Relaxed structures from a DFT study of these cases:
- an O vacancy with added 2 H near the interface of amorphous HfO2 on amorphous SiO2 (model 2)
- an O vacancy near the interface of amorphous HfO2 on amorphous SiO2 (model 2)

They can include metastable forms and reference structures, such as a clean host or a free molecule. Learned potentials proposed many of the starting structures, and made any amorphous part.

A periodic cell (H2Hf40O149Si35, charge +3, net moment 1 μB), relaxed in r2SCAN:
226
Lattice="11 0 0 0 11 0 0 0 24.807" pbc="T T T"
O 3.161 1.682 -0.001
Hf 7.723 1.797 0.246
O 2.42 9.905 0.429
O 7.246 8.125 0.478
O 4.955 9.454 0.471
Hf 1.437 0.765 0.65
O 0.757 7.643 0.712
O 8.738 3.348 1.023
Hf 6.711 4.544 1.103
O 5.393 6.197 1.209
Hf 8.704 9.327 1.159
O 4.607 3.849 1.431
Hf 10.549 4.216 1.423
Hf 4.561 1.873 1.589
Hf 3.429 5.554 1.598
O 8.262 0.228 1.662
O 0.31 2.238 1.65
Hf 5.425 8.094 1.831
O 3.392 7.769 1.947
O 6.576 2.227 2.005
O 1.586 4.51 2.136
Hf 1.581 8.718 2.102
O 0.677 10.688 2.231
O 9.904 8.577 2.455
O 2.776 1.279 2.572
O 7.423 5.186 2.774
O 5.144 0.335 2.899
O 10.29 5.532 2.941
O 6.8 9.275 2.901
Hf 7.113 0.419 3.299
Hf 0.682 1.396 3.513
O 3.288 5.682 3.645
O 1.172 7.321 3.652
O 5.412 7.235 3.939
Hf 10.101 7.35 3.949
Hf 1.277 5.204 3.964
O 2.332 9.658 4.115
Hf 3.64 0.214 4.256
O 0.039 3.209 4.424
Hf 7.257 5.538 4.635
O 7.605 1.851 4.696
O 10.223 0.784 4.821
O 8.264 7.342 4.838
O 7.88 10.214 4.943
O 2.019 1.311 5.029
Hf 6.47 8.661 4.993
O 4.489 1.922 5.054
O 5.564 4.447 5.095
O 10.696 8.912 5.262
O 4.936 10.014 5.303
Hf 4.279 6.042 5.353
O 10.922 5.984 5.425
O 8.246 4.146 5.567
O 2.428 4.546 5.608
Hf 9.505 2.601 5.703
Hf 1.659 8.926 5.835
Hf 6.193 2.637 5.937
Hf 9.463 10.388 6.137
Hf 2.915 2.75 6.166
O 6.272 6.718 6.168
O 3.023 7.451 6.202
O 2.76 10.323 6.887
O 6.045 0.922 7.084
O 6.368 8.992 7.07
O 8.909 1.109 7.174
O 4.51 3.126 7.286
Hf 0.076 5.638 7.275
O 10.184 3.763 7.42
O 0.262 10.12 7.503
Hf 4.836 10.255 7.513
O 4.385 5.693 7.648
O 8.953 8.893 7.559
O 1.773 2.124 7.702
Hf 7.472 7.41 7.734
O 7.181 3.277 7.804
O 0.97 7.524 7.753
O 9.405 6.376 8.115
O 1.772 5.012 8.178
Hf 2.963 6.842 8.303
Hf 1.689 0.134 8.612
Hf 5.436 4.2 8.691
Hf 7.241 1.279 8.761
O 7.034 5.574 8.775
O 3.926 8.6 8.794
Hf 10.518 8.595 8.759
Hf 8.751 4.347 8.891
O 3.585 0.521 9.029
O 5.986 10.661 9.187
Hf 1.312 3.332 9.25
O 7.096 8.076 9.525
O 0.447 1.485 9.74
O 5.724 2.408 9.703
O 8.788 2.529 9.839
O 10.785 4.571 9.866
O 1.63 9.519 10.008
O 10.193 9.974 10.236
O 3.007 3.56 10.256
O 8.011 0.123 10.352
O 5.18 5.219 10.445
O 2.882 6.677 10.393
O 10.696 7.444 10.498
Hf 4.395 1.232 10.784
O 8.557 5.394 10.792
Hf 3.426 8.663 10.822
Hf 6.515 9.584 10.797
Hf 9.821 0.86 10.856
Hf 6.738 6.482 10.94
H 9.247 3.243 11.178
O 5.264 7.906 11.283
O 4.553 10.262 11.254
Hf 10.37 5.707 11.471
Hf 3.551 4.967 11.57
O 2.723 1.473 11.815
O 7.923 8.014 11.83
Hf 0.217 9.058 11.834
H 1.422 5.062 11.858
O 9.765 3.376 12.033
O 5.94 1.22 12.097
O 0.357 0.335 12.241
O 8.569 1.275 12.736
O 2.138 9 12.657
O 4.705 3.972 12.838
O 6.494 5.861 12.801
Si 1.632 1.132 12.937
O 0.161 7.15 12.901
O 7.132 10.063 12.875
O 9.704 9.461 13.04
Si 7.027 0.69 13.089
O 2.433 5.79 13.125
O 7.374 3.483 13.247
Si 8.243 8.829 13.176
Si 8.801 2.824 13.278
Si 6.088 4.486 13.513
O 1.134 2.502 13.661
O 0.073 4.911 13.758
Si 1.07 6.229 13.905
O 2.307 0.196 14.068
Si 2.318 9.598 14.214
O 7.915 8.092 14.54
O 6.84 1.026 14.628
O 9.699 2.896 14.593
Si 0.222 3.469 14.569
O 3.673 8.957 14.76
O 5.984 4.57 15.113
O 1.058 9.243 15.173
O 1.293 6.74 15.406
O 8.301 5.739 15.69
O 5.905 9.861 15.776
Si 6.041 0.451 15.913
Si 8.464 7.356 15.88
O 4.555 1.094 16.001
O 0.796 3.866 15.992
O 9.993 7.788 16.02
Si 4.604 8.943 16.083
Si 0.567 8.032 16.152
Si 7.101 4.782 16.27
O 5.114 7.45 16.367
O 7.655 3.368 16.799
O 2.593 2.417 17.063
O 6.881 0.89 17.212
O 7.593 7.798 17.166
Si 4.052 1.841 17.367
Si 1.357 3.368 17.436
O 3.788 9.496 17.351
O 6.404 5.503 17.53
Si 6.171 7.088 17.555
O 0.9 8.262 17.705
Si 6.795 2.412 17.79
O 5.231 2.886 17.755
O 0.1 2.66 18.183
O 1.919 4.536 18.414
O 3.959 0.805 18.596
Si 3.573 10.26 18.77
O 5.592 7.554 18.943
Si 0.794 9.115 19.111
O 2.034 10.125 19.16
O 10.494 10.079 19.189
O 7.378 2.408 19.265
O 9.554 4.388 19.536
Si 10.546 3.091 19.655
Si 2.046 4.449 20.048
O 4.475 9.663 19.954
O 8.132 10.968 20.151
Si 5.197 8.281 20.313
Si 8.124 1.555 20.404
O 9.705 1.94 20.389
O 0.799 8.171 20.421
Si 9.452 10.063 20.429
O 0.859 3.447 20.541
O 3.488 3.883 20.506
O 7.82 6.28 20.526
O 9.018 8.529 20.515
O 1.838 5.881 20.712
Si 9.043 5.252 20.814
O 4.279 7.286 21.178
O 6.521 8.575 21.17
O 10.286 6.128 21.301
Si 0.715 6.848 21.344
Si 7.883 7.724 21.277
O 5.933 4.161 21.593
O 7.366 1.956 21.774
Si 4.354 3.963 21.866
O 10.102 10.477 21.853
O 8.538 4.276 22.008
Si 7.183 3.469 22.346
O 4.219 2.48 22.576
O 3.897 5.266 22.739
Si 4.321 6.855 22.736
O 0.985 7.104 22.914
O 8.24 7.571 22.857
O 3.904 10.752 23.194
O 5.806 6.89 23.364
Si 10.055 10.889 23.401
O 3.529 8.073 23.51
Si 4.259 1.274 23.626
O 0.444 0.594 23.825
O 8.861 0.922 23.765
O 6.892 3.34 23.948
Si 7.263 7.041 24.024
Si 3.707 9.497 24.265
Si 1.008 6.479 24.413
O 9.776 9.628 24.406
O 5.566 1.239 24.641
O 10.929 5.274 24.659
O 7.76 5.701 24.717
O 2.466 5.864 24.76

A periodic cell (H2Hf40O149Si35, charge +4), relaxed in r2SCAN:
226
Lattice="11 0 0 0 11 0 0 0 24.807" pbc="T T T"
Hf 7.906 1.874 0.088
O 2.84 5.734 0.115
O 7.818 5.566 0.392
O 2.587 9.84 0.403
Hf 1.696 0.772 0.495
O 1.035 7.519 0.604
O 7.312 8.03 0.614
O 5.067 9.377 0.59
Hf 8.86 9.334 0.751
O 8.898 3.325 1.115
O 8.217 0.087 1.412
O 0.537 2.259 1.361
Hf 10.701 4.2 1.409
Hf 4.758 1.851 1.519
O 4.806 3.813 1.688
Hf 6.981 4.405 1.756
O 6.807 2.242 1.928
Hf 3.586 5.484 1.902
O 5.7 6.085 2.009
O 3.473 7.63 2.046
Hf 5.523 8.103 2.045
Hf 1.69 8.721 1.97
O 0.779 10.708 2.017
O 10.118 8.712 2.086
O 1.716 4.583 2.264
O 2.934 1.244 2.39
O 10.427 5.828 2.667
O 5.287 0.6 3.06
O 6.66 9.459 3.067
Hf 7.313 0.44 3.235
Hf 0.476 1.372 3.189
O 7.972 4.539 3.501
Hf 10.046 7.611 3.702
O 10.745 3.309 3.755
O 1.188 7.446 3.823
O 9.637 0.885 3.946
O 2.427 9.712 3.931
Hf 1.05 5.348 3.957
O 3.244 5.412 4.126
Hf 3.581 0.369 4.154
O 5.138 7.63 4.181
O 8.131 7.522 4.257
O 7.256 2.094 4.665
O 1.69 1.383 4.816
O 4.102 2.153 5.008
Hf 9.157 2.724 4.963
O 10.684 9.229 4.994
Hf 7.859 5.674 5.083
Hf 6.417 8.887 5.13
O 7.762 10.435 5.078
O 10.277 6.154 5.235
O 5.945 4.697 5.268
Hf 4.518 6.217 5.441
O 4.819 10.215 5.385
Hf 1.663 8.926 5.579
O 1.21 4.447 5.799
Hf 5.768 2.736 5.928
Hf 9.522 10.598 5.993
Hf 2.434 2.879 6.071
O 6.628 6.933 6.175
O 2.992 7.493 6.157
O 8.791 4.323 6.338
O 9.453 1.522 6.498
O 2.544 10.343 6.836
O 5.857 1.041 7.103
O 4.103 3.455 7.113
Hf 10.97 5.701 7.092
O 6.087 9.059 7.25
O 8.76 9.129 7.354
O 0.793 7.637 7.489
O 0.04 10.263 7.494
Hf 4.564 10.367 7.521
O 4.401 5.964 7.626
O 1.628 2.177 7.677
O 6.731 3.398 7.767
Hf 7.373 7.643 7.947
O 9.273 6.645 7.963
O 1.705 5.265 8.19
Hf 2.815 6.993 8.203
O 10.463 4.228 8.408
Hf 1.466 0.24 8.61
Hf 8.455 4.349 8.562
Hf 10.315 8.669 8.586
Hf 5.058 4.304 8.738
Hf 6.913 1.449 8.83
O 6.852 5.752 8.847
O 3.804 8.704 8.81
O 3.381 0.642 8.997
Hf 1.172 3.544 9.287
O 5.668 10.853 9.268
O 8.629 2.492 9.396
O 0.351 1.647 9.721
O 3.188 3.648 9.849
O 7.434 8.257 9.838
O 5.582 2.514 9.851
O 1.641 9.618 10.013
O 7.924 0.177 10.137
O 10.164 10.089 10.097
O 10.738 7.548 10.316
O 2.814 6.705 10.383
O 8.699 5.114 10.531
O 5.035 5.325 10.509
Hf 9.655 1.023 10.694
Hf 4.263 1.187 10.738
Hf 3.329 8.638 10.829
Hf 6.327 9.749 10.774
O 0.914 4.723 10.969
Hf 6.76 6.45 10.956
H 9.037 3.751 11.246
O 5.348 7.951 11.213
O 4.313 10.256 11.307
Hf 3.274 4.925 11.398
Hf 10.335 5.969 11.41
Hf 0.232 9.212 11.682
O 2.652 1.613 11.793
O 9.493 3.067 11.836
O 6.065 0.724 11.918
O 0.299 0.348 12.096
O 8.519 7.242 12.089
O 2.089 9.024 12.644
O 6.526 5.647 12.717
O 7.317 9.668 12.675
O 8.567 1.027 12.767
O 4.492 3.989 12.752
O 0.338 7.157 12.793
Si 1.527 1.142 12.861
Si 7.105 0.292 13.038
O 9.802 9.327 13.033
O 7.131 3.172 13.139
Si 8.461 8.475 13.148
Si 8.624 2.637 13.186
Si 5.951 4.32 13.4
O 2.514 5.756 13.368
O 0.957 2.487 13.55
O 10.985 4.93 13.691
Si 0.992 6.206 13.923
O 2.169 0.188 14.008
H 3.154 5.549 14.069
Si 2.209 9.588 14.225
O 6.747 0.606 14.532
O 9.535 2.924 14.47
Si 0.075 3.461 14.464
O 7.95 8.027 14.583
O 3.55 8.911 14.799
O 5.89 4.474 15.003
O 0.972 9.198 15.212
O 1.191 6.686 15.425
O 8.219 5.631 15.674
O 0.789 3.786 15.85
Si 5.976 0.171 15.887
O 4.487 0.809 15.944
Si 8.399 7.239 15.931
O 5.83 9.583 15.872
Si 4.461 8.763 16.14
Si 7.001 4.657 16.184
O 9.924 7.685 16.158
Si 0.498 7.977 16.201
O 4.925 7.249 16.423
O 7.543 3.217 16.661
O 2.506 2.146 16.916
O 6.845 0.729 17.113
O 7.454 7.639 17.172
Si 3.971 1.602 17.283
Si 1.364 3.222 17.273
O 3.675 9.304 17.424
O 6.291 5.322 17.471
O 5.128 2.692 17.602
Si 6.047 6.905 17.572
Si 6.701 2.256 17.664
O 0.943 8.124 17.733
O 0.055 2.627 18.011
O 2.058 4.325 18.244
O 3.938 0.626 18.572
Si 3.518 10.094 18.835
O 5.555 7.343 19.01
O 7.262 2.277 19.148
Si 0.799 8.947 19.149
O 10.387 9.735 19.159
O 1.966 10.047 19.218
O 9.703 4.47 19.43
Si 10.569 3.081 19.495
Si 2.149 4.276 19.884
O 4.41 9.438 20.01
O 8.168 10.882 20.091
O 9.65 1.962 20.154
Si 8.111 1.486 20.259
O 0.923 3.314 20.367
O 3.567 3.717 20.418
Si 5.229 8.1 20.387
O 1.943 5.745 20.471
O 8.063 6.373 20.494
O 0.906 8.043 20.482
Si 9.503 10.041 20.476
Si 9.213 5.26 20.763
O 6.573 8.466 21.206
O 9.143 8.651 21.173
Si 0.929 6.661 21.319
O 10.469 6.008 21.417
O 4.456 7.072 21.351
O 6.013 4.143 21.495
Si 7.943 7.662 21.476
O 10.354 10.826 21.603
O 7.429 1.895 21.667
Si 4.448 3.828 21.768
O 8.63 4.221 21.849
Si 7.279 3.428 22.212
O 4.446 2.306 22.418
O 3.902 5.04 22.718
Si 4.37 6.616 22.902
O 1.434 6.781 22.856
O 8.099 7.218 23.042
Si 10.316 0.039 23.185
O 4.154 10.631 23.209
Si 4.517 1.179 23.543
O 0.77 0.54 23.65
O 3.687 7.971 23.581
O 9.223 1.119 23.702
O 7.1 3.331 23.814
O 5.725 6.504 23.815
O 9.894 9.668 23.992
Si 7.232 6.765 24.319
Si 3.904 9.4 24.285
Si 1.382 6.284 24.402
O 5.806 1.19 24.58
O 0.275 5.108 24.616
O 3.421 1.671 24.692

A periodic cell (H2Hf40O149Si35, charge +2), relaxed in r2SCAN:
226
Lattice="11 0 0 0 11 0 0 0 24.807" pbc="T T T"
O 3.127 1.668 0.013
Hf 7.705 1.77 0.28
O 2.41 9.887 0.443
O 7.237 8.076 0.482
O 4.944 9.411 0.451
Hf 1.404 0.735 0.658
O 0.741 7.643 0.707
O 8.709 3.332 1.036
Hf 6.668 4.523 1.083
O 5.347 6.174 1.174
Hf 8.655 9.292 1.224
O 4.569 3.834 1.437
Hf 10.526 4.196 1.449
Hf 4.523 1.857 1.611
O 0.284 2.213 1.64
Hf 3.388 5.539 1.613
O 8.236 0.214 1.692
Hf 5.401 8.059 1.825
O 6.537 2.217 2.018
O 3.369 7.751 1.957
O 1.556 4.489 2.146
Hf 1.549 8.696 2.127
O 0.65 10.663 2.231
O 9.889 8.538 2.485
O 2.74 1.262 2.593
O 7.395 5.217 2.718
O 5.099 0.308 2.904
O 6.795 9.241 2.873
O 10.256 5.503 2.968
Hf 7.066 0.39 3.32
Hf 0.662 1.383 3.52
O 1.148 7.279 3.629
O 3.254 5.661 3.661
O 5.405 7.197 3.926
Hf 1.249 5.18 3.987
Hf 10.086 7.314 3.994
O 2.288 9.651 4.145
Hf 3.608 0.205 4.292
O 10.981 3.19 4.377
Hf 7.183 5.528 4.588
O 7.559 1.793 4.704
O 10.197 0.755 4.796
O 8.231 7.305 4.835
O 7.868 10.167 4.928
O 5.497 4.429 5.043
Hf 6.449 8.626 4.997
O 1.978 1.323 5.054
O 4.459 1.901 5.079
O 10.688 8.884 5.272
O 4.936 9.997 5.282
Hf 4.243 6.02 5.383
O 8.109 4.081 5.493
O 10.929 5.965 5.468
O 2.388 4.531 5.639
Hf 9.438 2.581 5.653
Hf 1.643 8.934 5.894
Hf 6.176 2.669 5.961
Hf 9.448 10.364 6.121
Hf 2.899 2.739 6.21
O 6.237 6.682 6.161
O 3.024 7.468 6.21
O 2.777 10.355 6.882
O 6.042 0.913 7.073
O 6.349 8.954 7.053
O 8.904 1.079 7.152
O 4.52 3.127 7.287
O 10.044 3.765 7.278
Hf 0.078 5.549 7.329
O 8.92 8.886 7.531
O 0.292 10.087 7.49
Hf 4.85 10.252 7.514
O 4.374 5.68 7.656
Hf 7.449 7.367 7.737
O 0.968 7.489 7.747
O 1.809 2.154 7.785
O 7.155 3.261 7.804
O 9.38 6.38 8.07
O 1.81 4.976 8.225
Hf 2.965 6.841 8.322
Hf 1.707 0.137 8.636
Hf 7.275 1.248 8.735
Hf 10.487 8.551 8.714
Hf 5.335 4.16 8.803
O 7.003 5.543 8.823
O 3.935 8.595 8.794
Hf 8.717 4.322 8.862
O 3.61 0.524 9.038
O 6.033 10.621 9.154
Hf 1.469 3.348 9.411
O 7.115 8.069 9.515
O 10.75 4.554 9.629
O 5.822 2.36 9.727
O 0.482 1.499 9.76
O 8.813 2.507 9.816
O 3.406 3.512 10.013
O 1.684 9.545 10.038
O 10.229 9.951 10.188
O 8.04 0.11 10.349
O 2.873 6.684 10.394
O 10.742 7.403 10.423
O 5.172 5.308 10.507
Hf 9.86 0.835 10.84
Hf 4.411 1.296 10.778
O 8.656 5.404 10.8
Hf 3.478 8.657 10.839
Hf 6.535 9.588 10.798
Hf 6.797 6.473 10.948
H 9.316 3.196 11.085
O 4.559 10.304 11.234
H 1.45 4.479 11.276
O 5.312 7.937 11.293
Hf 10.545 5.599 11.361
Hf 3.495 4.955 11.584
O 2.674 1.644 11.749
O 7.938 8.05 11.803
Hf 0.272 9.001 11.767
O 9.843 3.347 11.949
O 5.944 1.223 12.118
O 0.394 0.32 12.22
O 2.173 8.98 12.635
O 8.616 1.291 12.723
O 4.733 3.951 12.793
O 6.544 5.872 12.816
O 0.301 7.093 12.773
Si 1.655 1.144 12.897
O 7.194 10.09 12.876
O 9.776 9.409 13.01
Si 7.068 0.714 13.08
O 7.406 3.486 13.137
Si 8.847 2.862 13.2
O 2.665 5.911 13.164
Si 8.291 8.837 13.151
Si 6.114 4.475 13.459
O 0.272 4.891 13.648
O 1.136 2.425 13.742
Si 1.25 6.237 13.818
O 2.42 0.192 13.957
Si 2.362 9.602 14.169
O 9.708 3.023 14.532
Si 0.265 3.504 14.541
O 7.939 8.102 14.514
O 6.885 1.048 14.624
O 3.714 8.962 14.724
O 6.045 4.506 15.069
O 1.109 9.285 15.156
O 1.302 6.766 15.342
O 8.335 5.743 15.67
Si 8.492 7.363 15.848
O 5.933 9.872 15.758
Si 6.068 0.462 15.889
O 4.579 1.102 15.978
O 0.783 3.903 15.992
O 10.014 7.822 15.987
Si 4.633 8.948 16.048
Si 0.595 8.046 16.098
Si 7.14 4.769 16.23
O 5.14 7.456 16.337
O 7.69 3.368 16.806
O 2.615 2.451 17.02
O 7.617 7.791 17.142
O 6.894 0.891 17.202
Si 4.062 1.849 17.337
O 3.804 9.496 17.313
Si 1.365 3.38 17.415
O 6.417 5.494 17.477
Si 6.192 7.079 17.52
O 5.247 2.88 17.748
O 0.911 8.259 17.666
Si 6.812 2.412 17.779
O 0.125 2.642 18.166
O 1.923 4.528 18.422
O 3.928 0.807 18.56
Si 3.588 10.25 18.734
O 5.603 7.518 18.917
Si 0.81 9.077 19.091
O 2.063 10.071 19.161
O 10.521 10.057 19.206
O 7.389 2.39 19.258
O 9.563 4.352 19.526
Si 10.558 3.057 19.638
O 4.527 9.667 19.899
Si 2.051 4.42 20.053
O 8.144 10.934 20.122
Si 5.211 8.269 20.276
Si 8.134 1.52 20.384
O 9.718 1.901 20.365
O 0.802 8.119 20.393
Si 9.457 10.026 20.427
O 0.866 3.409 20.534
O 3.493 3.858 20.511
O 7.821 6.24 20.518
O 9.027 8.488 20.489
O 1.839 5.841 20.74
Si 9.042 5.209 20.806
O 6.535 8.548 21.134
O 4.266 7.305 21.151
O 10.281 6.089 21.292
Si 0.707 6.815 21.345
Si 7.889 7.689 21.26
O 5.935 4.124 21.599
O 7.372 1.912 21.753
Si 4.354 3.95 21.875
O 10.055 10.428 21.877
O 8.54 4.227 21.995
Si 7.186 3.419 22.342
O 4.2 2.477 22.602
O 3.904 5.272 22.723
Si 4.305 6.868 22.711
O 8.236 7.548 22.842
O 0.952 7.082 22.915
O 3.878 10.744 23.201
O 5.787 6.934 23.334
Si 10.004 10.846 23.428
O 3.488 8.067 23.488
Si 4.232 1.263 23.648
O 0.408 0.531 23.837
O 8.833 0.909 23.776
O 6.884 3.282 23.938
Si 7.244 7.027 24.004
Si 3.682 9.48 24.266
Si 0.979 6.465 24.423
O 9.697 9.604 24.443
O 5.532 1.217 24.666
O 10.893 5.269 24.685
O 7.698 5.653 24.653
O 2.435 5.841 24.761

A periodic cell (H2Hf40O149Si35, charge +3, net moment 1 μB), relaxed in r2SCAN:
226
Lattice="11 0 0 0 11 0 0 0 24.807" pbc="T T T"
Hf 7.914 1.897 0.101
O 2.877 5.766 0.115
O 7.804 5.544 0.391
O 2.618 9.837 0.423
Hf 1.702 0.743 0.499
O 1.063 7.531 0.628
O 7.306 8.009 0.601
O 5.1 9.374 0.59
Hf 8.818 9.343 0.773
O 8.909 3.335 1.128
O 0.559 2.243 1.347
O 8.218 0.124 1.393
Hf 10.73 4.184 1.416
Hf 4.744 1.866 1.541
O 4.81 3.829 1.716
Hf 6.991 4.418 1.802
O 6.8 2.268 1.935
Hf 3.611 5.507 1.921
O 5.718 6.099 2.033
Hf 1.717 8.719 2.02
O 0.796 10.691 2.024
O 3.507 7.654 2.068
Hf 5.554 8.119 2.072
O 10.09 8.698 2.066
O 1.758 4.577 2.26
O 2.928 1.243 2.415
O 10.454 5.808 2.643
O 5.286 0.576 3.038
O 6.736 9.459 3.04
Hf 7.312 0.454 3.224
Hf 0.531 1.375 3.192
O 7.989 4.577 3.524
O 10.783 3.308 3.729
Hf 10.064 7.592 3.68
O 1.203 7.43 3.784
O 9.676 0.89 3.911
Hf 1.084 5.349 3.949
O 2.428 9.713 3.981
O 3.279 5.464 4.123
Hf 3.609 0.344 4.193
O 5.2 7.676 4.203
O 8.161 7.535 4.281
O 7.27 2.113 4.652
O 1.719 1.379 4.835
Hf 9.182 2.732 4.941
O 10.709 9.226 4.893
O 4.139 2.151 5.012
O 7.775 10.496 5.034
Hf 7.88 5.694 5.136
O 10.305 6.123 5.208
Hf 6.51 8.897 5.176
O 5.956 4.721 5.291
O 4.884 10.232 5.39
Hf 4.55 6.27 5.457
Hf 1.633 8.975 5.67
O 1.26 4.429 5.779
Hf 5.8 2.751 5.939
Hf 9.578 10.613 5.896
Hf 2.471 2.865 6.089
O 6.666 6.956 6.218
O 3.029 7.551 6.17
O 8.799 4.28 6.319
O 9.51 1.531 6.457
O 2.614 10.381 6.829
O 5.891 1.056 7.121
O 4.134 3.436 7.14
Hf 0.002 5.663 7.069
O 8.789 9.133 7.131
O 6.135 9.093 7.273
O 0.145 10.209 7.328
O 0.81 7.597 7.429
Hf 4.605 10.37 7.531
O 4.401 5.961 7.622
O 1.629 2.168 7.674
O 6.75 3.417 7.784
O 9.274 6.495 7.883
Hf 7.482 7.705 8.009
O 1.735 5.246 8.198
Hf 2.819 6.994 8.198
O 10.492 4.189 8.401
Hf 8.478 4.38 8.544
Hf 10.265 8.629 8.509
Hf 1.437 0.213 8.603
Hf 5.082 4.324 8.748
O 3.821 8.695 8.838
Hf 6.916 1.464 8.857
O 6.866 5.759 8.897
O 3.346 0.659 9.003
Hf 1.185 3.521 9.28
O 5.639 10.896 9.302
O 8.652 2.477 9.379
O 0.359 1.645 9.713
O 5.596 2.542 9.876
O 3.2 3.616 9.875
O 7.268 8.276 9.892
O 1.678 9.649 10.04
O 10.217 10.139 9.963
O 7.905 0.169 10.174
O 10.729 7.567 10.286
O 2.773 6.71 10.387
O 8.736 5.085 10.533
O 4.993 5.36 10.51
Hf 9.642 1.04 10.665
Hf 4.225 1.226 10.717
Hf 6.249 9.776 10.824
Hf 3.32 8.629 10.855
O 0.922 4.723 10.972
Hf 6.696 6.483 10.965
H 9.063 3.778 11.239
O 5.279 7.965 11.341
O 4.255 10.292 11.314
Hf 3.236 4.928 11.394
Hf 10.342 5.988 11.375
Hf 0.227 9.238 11.604
O 2.632 1.635 11.816
O 9.485 3.054 11.828
O 6.029 0.736 11.95
O 0.279 0.36 12.072
O 8.493 7.248 12.062
O 2.04 9.016 12.65
O 4.471 3.997 12.749
O 6.513 5.651 12.728
O 7.291 9.677 12.697
O 8.553 1.029 12.776
O 0.305 7.152 12.796
Si 1.499 1.144 12.857
O 9.784 9.348 12.95
Si 7.092 0.306 13.046
O 7.115 3.175 13.129
Si 8.457 8.485 13.113
Si 8.61 2.642 13.172
Si 5.932 4.32 13.388
O 2.493 5.764 13.371
O 0.924 2.473 13.572
O 10.971 4.923 13.707
Si 0.967 6.205 13.919
O 2.121 0.181 14.011
H 3.136 5.559 14.068
Si 2.153 9.582 14.221
O 6.74 0.617 14.546
O 9.502 2.936 14.472
Si 0.047 3.458 14.473
O 7.996 8.036 14.568
O 3.496 8.91 14.807
O 5.868 4.457 14.997
O 0.923 9.194 15.223
O 1.17 6.683 15.425
O 8.194 5.627 15.666
O 5.798 9.576 15.848
Si 5.957 0.164 15.882
O 0.757 3.775 15.867
Si 8.386 7.234 15.921
O 4.468 0.803 15.95
Si 4.427 8.762 16.129
Si 6.978 4.648 16.172
O 9.906 7.658 16.211
Si 0.478 7.965 16.212
O 4.887 7.246 16.415
O 7.524 3.212 16.66
O 2.496 2.144 16.922
O 6.819 0.713 17.12
O 7.417 7.64 17.145
Si 3.957 1.595 17.29
Si 1.347 3.212 17.279
O 3.665 9.306 17.428
O 6.265 5.318 17.456
O 5.115 2.684 17.61
Si 6.017 6.9 17.556
Si 6.688 2.246 17.661
O 0.943 8.115 17.74
O 0.051 2.598 18.025
O 2.036 4.315 18.255
O 3.921 0.621 18.582
Si 3.509 10.086 18.842
O 5.532 7.329 19
O 7.262 2.265 19.139
Si 0.794 8.931 19.158
O 10.383 9.721 19.17
O 1.959 10.034 19.233
O 9.717 4.462 19.428
Si 10.566 3.063 19.504
Si 2.139 4.26 19.895
O 4.406 9.426 20.011
O 8.162 10.866 20.083
O 9.64 1.95 20.16
Si 8.101 1.47 20.255
O 0.919 3.292 20.38
O 3.56 3.701 20.418
Si 5.216 8.081 20.386
O 1.933 5.726 20.488
O 8.072 6.363 20.476
O 0.899 8.024 20.488
Si 9.495 10.028 20.486
Si 9.216 5.249 20.759
O 6.569 8.445 21.191
O 9.134 8.638 21.18
Si 0.926 6.649 21.339
O 10.466 5.992 21.432
O 4.446 7.057 21.353
O 6.005 4.131 21.482
Si 7.936 7.641 21.472
O 10.335 10.821 21.613
O 7.41 1.878 21.655
Si 4.442 3.819 21.77
O 8.622 4.199 21.826
Si 7.27 3.413 22.2
O 4.442 2.302 22.426
O 3.89 5.03 22.712
Si 4.356 6.608 22.913
O 1.437 6.788 22.869
O 8.083 7.178 23.029
Si 10.291 0.042 23.198
O 4.165 10.637 23.224
Si 4.519 1.185 23.564
O 3.701 7.984 23.572
O 0.762 0.493 23.661
O 9.232 1.161 23.693
O 7.099 3.326 23.796
O 5.715 6.481 23.812
O 9.822 9.682 23.992
Si 7.222 6.742 24.319
Si 3.926 9.401 24.302
Si 1.403 6.298 24.426
O 5.803 1.207 24.601
O 0.31 5.11 24.627
O 3.416 1.678 24.704
